First-principles data

With DFT-r2SCAN, we obtain for a Zn atom (bonded to 3 O; to 4 O without the defect; 3.74 Å from the defect) at an O vacancy holding one H (charge +1; as H on metal; the missing O was bonded to 2 In, 1 Ga and 1 Zn; nearest metals Ga at 1.8 Å, Zn at 2.0 Å, In at 2.5 Å, In at 3.1 Å and In at 3.7 Å) in low-density a-InGaZnO4 model with ρ = 5.24 g·cm⁻³ (remark: such values missed their lab check; a learned potential made the glass) a ⁶⁷Zn quadrupole coupling constant (C_Q) of 54.2 MHz and an EFG asymmetry parameter η of 0.06.